| Compound | System | Theory | DOS within ~0.4 eV of E_F [states/eV per atom] |
|---|---|---|---|
| L10 NbIr | Ag_Ir defect, 1 in 16 | HSE06 | 0.578 |